Computed values

Crystal & Space group & Case & Theory & Calculated VBM–CBM gap [eV] & experiment \\
\hline
Al$_{4}$P$_{3}$As & Amm2 & - & HSE03 & 1.84 & - \\
InGaBAlP4 & Pm & - & SCAN & 0.94 & - \\
zinc-blende gallium antimonide & F-43m & (110) surface plane, 8.6 Å film & GGA-PBE & 0.57 & bulk GaSb (sphalerite, F-43m): band gap 0.72 eV \\
Cd3S2Te & C2/m & - & HSE & 0.00 & - \\